DFT results

r²SCAN with semicore states gives a Zn atom (bonded to 5 O at 2.01 to 2.22 Å) in amorphous In-Ga-Zn-O (In:Ga:Zn = 4:2:3) (quenched sample no. 1, free of defects) (remark: such values missed their lab check; a learned potential made the glass) a ⁶⁷Zn NMR quadrupolar coupling parameter C_Q of -11.2 MHz.
optB88-vdW//rev-vdW-DF2 gives CH3CH(a) → CH2CH(a) + H(a) on CoAl(110)-Al/Co (remark: the same calculation in rev-vdW-DF2 missed its lab check) a transition-state energy relative to the adsorbed reactant of 0.36 eV.
ωB97M-V without VV10//ωB97X-D3(BJ) gives gaseous BOF2 (name: difluorooxoboron) a dipole moment of 0.08 D.
rev-vdW-DF2 predicts that atomic I on the mixed Hf/N-terminated HfN(100) surface (remark: this method missed its lab check on binding energies; the program warned about an electronic state) has a ΔG_ads (harmonic approximation, 200 °C, 10 Pa) of -2.74 eV, a ΔG_ads (harmonic approximation, 300 °C, 10 Pa) of -2.54 eV and a ΔG_ads (harmonic approximation, 400 °C, 10 Pa) of -2.33 eV.
RPBE ΔSCF on r²SCAN+rVV10 geometries predicts that an O atom (bonded to S) of intact adsorbed SOCl2 on clean CoSi2(111) surface with Si–Co–Si trilayer termination (adsorbate coverage of 0.91 per nm²) (remark: its lab check passed, but had no case like this; at best metastable, as a reacted form is lower) has an O 1s binding energy (referenced to the Fermi level, calibrated to one measured line) of 530.63 eV.
PBEsol (partly with r²SCAN force constants) + T-matrix and Boltzmann transport gives Cd incorporated on the Si sublattice (Cd_Si) in 3C-carborundum in F-43m (charge state -2, free-carrier scattering neglected, defect concentration 1 × 10²⁰ cm⁻³) (remark: the same calculation in r2SCAN missed its lab check on dopants that give free carriers; the defect's scattering is probably a little low; may not be converged in the phonon mesh; from a small supercell, whose images affect the defect strongly) a κL at 200 K of 248 W m⁻¹ K⁻¹, a κL at 400 K of 152 W m⁻¹ K⁻¹ and a κL at 600 K of 110 W m⁻¹ K⁻¹.
LAK on r²SCAN geometries predicts that an O atom (bonded to 1 In and 2 Zn at 1.88 to 2.00 Å) in amorphous InGaZnO4 (quenched sample no. 7, free of defects) (remark: such values missed their lab check; a learned potential made the glass) has a C_Q(¹⁷O) of 4.59 MHz.
PBEsol ΔSCF on r²SCAN+rVV10 geometries gives a C atom (in C3H5O2; bonded to 2 H and 2 C) of reacted EtCOOH (split into C3H5O2 (on Si) and H (on O)) on dried non-crystalline SiO2 with strained, surface-exposed Si and free OH at an areal density of 1.4 nm⁻² (adsorbate coverage of 0.69 per nm²) (remark: not checked against measurements; one small patch, and a learned potential made the glass; the surface is metastable, as it has a lower form; other products may be lower) a core-level C 1s binding-energy shift (relative to C bonded to 2 H and 2 C in gaseous EtCOOH) of -0.01 eV.
HSE06 gives BaRh2Si2 in P21/c (crystal structure from r²SCAN, cell edges b, c, a in order of increasing length) a constant-mean-free-path ρλ (harmonic mean over the three principal axes) of 36.2 ×10⁻¹⁶ Ω m².
PBE0-D3(BJ)//ωB97X-D3(BJ) gives the gas-phase ion-pair formation e⁻ + RuCpEt(CO) → RuCp(CO)⁺ + C2H5⁻ + e⁻ (remark: not checked against measurements) a thermodynamic threshold (T = 0 K) of 9.81 eV.
ωB97M-V//ωB97X-D3(BJ) gives the gas-phase reaction Hf(MeCp)2(CH3)2 + cyclo[NHSiH2NHSiH2] → Hf(cyclo[NSiH2NHSiH2])(MeCp)(CH3)2 + MeCpH (second reactant: a molecular model of a silazane ring of two Si; surface modeled: silicon nitride; MeCpH: 1-methylcyclopentadiene) an Eckart transmission coefficient for the highest-energy transition state at 100 °C of 3.3, an Eckart transmission coefficient for the highest-energy transition state at 200 °C of 2, an Eckart transmission coefficient for the highest-energy transition state at 300 °C of 1.6 and an Eckart transmission coefficient for the highest-energy transition state at 400 °C of 1.4.
optB88-vdW//r²SCAN+rVV10 predicts that the reaction [C5H7O2]* + MoOF4 → F* + [C5H7O2]MoOF3* at a full inhibitor layer of acetylacetone (enol) (bound by Hacac → C5H7O2* + ½ H2; 2.7 per nm²) on bare W(110) (1.48 nm² cell) (remark: not checked against measurements; an unconfirmed saddle; the adsorbed precursor is ionized, so this holds only at about one per cell) has an activation barrier from the adsorbed state of 0.99 eV.